Formula & Case & Method & Remark & ΔE$_{TS}$ (vs. separated reactants) [eV] & ΔE, separated reactants → adsorbed products [eV] & ΔE, separated reactants → separated products [eV] \\
\hline
amorphous HfO$_2$ film surface with an areal OH density of 6.7/nm² & reaction O-[C4H12NSi]* + Hf(OiPr)4 → O-Hf(OiPr)3* + [C4H12NSi]OiPr (Hf(OiPr)4 = tetraisopropoxohafnium) at a full inhibitor layer of bis(dimethylamino)dimethylsilane (bound by SiMe2(NMe2)2 + H* → SiC4H12N* + C2H7N; 1.7 per nm²), cell footprint 1.19 nm² & r2SCAN+rVV10 & not checked against measurements; one patch of a glass that a learned potential made & 0.97 & -1.01 & -0.25 \\